Computed values

rev-vdW-DF2 gives the reaction Ti(N(CH3)2)2N* → Ti(N(CH3)2)2* + N* on N/Ti-terminated TiN(100) (remark: the program warned about an electronic state) a dTS(Ti-N), breaking bond of 3.05 Å, a ν_imag of the transition state (magnitude, slab frozen) of 86 cm-1, a net QTAIM charge on the adsorbate in the transition state of -0.69 e and a ZPE difference between transition state and initial state of -0.04 eV.
rev-vdW-DF2 predicts that the reaction Ti(N(CH3)2)2Cl* → Ti(N(CH3)2)Cl* + N(CH3)2* on Si-terminated C49-TiSi2(021) (axes a < c < b) has a dTS(Ti-N), breaking bond of 2.88 Å, a ν_imag of the transition state (magnitude, slab frozen) of 54 cm-1, a net QTAIM charge on the adsorbate in the transition state of -0.61 e and a ZPE difference between transition state and initial state of -0.03 eV.